DFT results

formula  space group  case  theory  result
RbBiO3  Pm-3m  -  DFT-r2SCAN  magnetic moment per atom 0.00 μ_B/atom
MgCdSb$_{4}$  F222, orthorhombic  temperature: 300, mass of: Mg, mass: 112.4  Boltzmann equation in r²SCAN+rVV10, with Mg's mass set to 112.4  relative coherence contribution to the lattice thermal conductivity at 300 K (BTE, r2SCAN, one element's mass changed) 4.10 %; r2SCAN BTE 4ph share of heat-carrying phonon scattering at T = 300 K with mass substitution on one element 10.2 %; phonon mean free path at 50% cumulative lattice thermal conductivity at 300 K (BTE, r2SCAN, one element's mass changed) 43.5 nm; lattice thermal conductivity along the a axis at 300 K from the Boltzmann transport equation in r2SCAN with the atomic mass of one element changed 1.29 W m-1 K-1; b-axis lattice thermal conductivity at 300 K (BTE, r2SCAN) with the atomic mass of one element changed 1.75 W m-1 K-1; lattice thermal conductivity along the c axis at 300 K (BTE, r2SCAN, one element's mass modified) 2.55 W m-1 K-1
Ba$_{2}$GeSb$_{2}$P$_{2}$  I2$_{1}$2$_{1}$2$_{1}$, orthorhombic  -  r²SCANh  calculated electronic band gap 0.75 eV
CaIn$_{2}$Se$_{4}$  Cccm, orthorhombic  -  DFT-HSE06  calculated electronic band gap 2.47 eV